DFT results

Crystal & Functional & Remark & Breaking F-Si bond distance at the TS [angstrom] & ν_imag of the transition state (magnitude, slab frozen) [cm-1] & net Bader charge of the adsorbate at the transition state [e] & E_ZPE(TS) − E_ZPE(IS) [eV] \\
\hline
surface reaction SiHF₂_ads → SiHF_ads + F_ads on Ti₅Si₃(0001), Si/Ti termination & rev-vdW-DF2 & the program warned about an electronic state; the barrier may be too low, as DFT didn't follow the whole path & 2.34 & 140 & -1.12 & -0.03 \\